Computed values

Within WC, a (100) film of SrAl2Te4 (about 12 Å thick (on the ordered crystal's own axes), with Se for the outermost Te) is found to have a CBM depth below vacuum of 3.26 eV.
A (11-20) slab of Y₂PdAs₂ (P6₃mc) (slab thickness = 8.5 Å) was studied in DFT-r2SCAN, where its CBM depth below vacuum equals 3.53 eV.
A (100) slab of CdHg₂S₃ (Imm2) (slab thickness = 8.3 Å) was studied in DFT-PBEsol, where its CBM depth below vacuum equals 4.72 eV.
A (100) slab of AlSiP₃ (Pnma) (slab thickness = 8.8 Å) was studied in DFT-PBEsol (remark: doubtful: the cells may differ in a second way, such as a distortion that only some of them made, so their differences needn't come from the stated change), where its CBM depth below vacuum equals 4.58 eV.
Within HSE12+SOC, an ultrathin sheet of BaSbSe₂F (P2₁/c) (2-layer) is found to have a CBM depth below vacuum of 4.08 eV.
A (11-20) slab of K₅AuP₂ (R-3m) (slab thickness = 13.9 Å) was studied in HISS+SOC, where its CBM depth below vacuum equals 1.87 eV.
The (101) surface of BaSr2Sc2O6 (I4/mmm) (4.0 Å film) was studied in DFT-r2SCAN, where its CBM depth below vacuum equals 1.33 eV.
Within HSE12, a (100) slab of KNa₂P (Pmmn) (slab thickness = 14.7 Å) is found to have a CBM depth below vacuum of 2.69 eV.
A (010) slab of BeHgZnTe₃ (Imm2) (slab thickness = 4.3 Å) was studied in DFT-PBEsol, where its CBM depth below vacuum equals 3.40 eV.
Within HISS, a (010) slab of Sr₂Bi₂O₂S₃ (C2/m) (slab thickness = 4.0 Å) is found to have a CBM depth below vacuum of 2.26 eV.
Within vdW-DF3-opt1, a (010) slab of CaBiO₂Cl (P2₁/m) (slab thickness = 8.2 Å) is found to have a CBM depth below vacuum of 2.86 eV.
Within DFT-r2SCAN, the (100) surface of RbNaS (P4/nmm) (4.7 Å film) is found to have a CBM depth below vacuum of 0.77 eV.
A (0001) slab of hexagonal LaH₃O₃ (slab thickness = 3.8 Å) was studied in HISS, where its CBM depth below vacuum equals 0.97 eV.
A sheet of Hf3TiSe8 (R-3m) (1 layer) was studied in DFT (LDA), where its CBM depth below vacuum equals 5.49 eV.
Within DFT (LDA), a (11-20) slab of SnGe₄Se₂Te₃ (R3m) (slab thickness = 8.3 Å) is found to have a CBM depth below vacuum of 4.34 eV.
Within r²SCAN+rVV10, a (11-20) slab of SrAg₂Te₂ (P-3m1) (slab thickness = 13.9 Å) is found to have a CBM depth below vacuum of 3.01 eV.